orthorhombic Cd$_2$F$_5$K [No. 71], (100) facet, 3.5 Å thick | SevenNet-0 (machine-learned potential) | surface energy σ 0.3 J/m²
YNb2O6 [C2/m], (010) surface, 7.6 Å film | DFT (PBEsol) | work function 3.5 eV
tetragonal AlIrSc$_2$ [No. 123], (110) facet, 7.0 Å thick | BEEF-vdW | density of states N(E) averaged over approximately E$_F$ ± 0.2 eV 0.692 states/eV per atom
rhombohedral C$_2$Cr$_2$Hf$_3$N$_3$ [No. 160], substitutional phosphorus impurity at the nitrogen site (PN) (site 1 of 3), 1/12 substitution | DFT (PBEsol) (remark: doubtful) | total magnetic moment per cell 14.05 Bohr magnetons
Cd2SnGeAs4 [I-4], neutral Cd vacancy (site 2 of 2), 32-atom cell, from the pure elements | DFT (r2SCAN) (remark: doubtful) | E$_{form}$ 2.3 eV
trigonal ordered Hf$_{0.25}$Zr$_{0.75}$Se$_{1.5}$Te$_{0.5}$ [No. 156], substitutional bromine impurity at the selenium site (BrSe) (site 2 of 6), 1/18 substitution | HSE06+D3(BJ) | density of states N(E) averaged over approximately E$_F$ ± 0.4 eV 0.208 states/eV per atom
TaTi9Rh6 [Cmmm], close pair | DFT (r2SCAN) | minimum Ta–Ta separation 3.069 Å
monoclinic Mo$_3$STe$_7$Ti [No. 6], substitutional chlorine impurity at the tellurium site (ClTe) (site 1 of 7), 1/14 substitution | hybrid DFT (HSE06) (remark: doubtful: it includes the strain energy of another functional's geometry) | substitutional energy 0.1 eV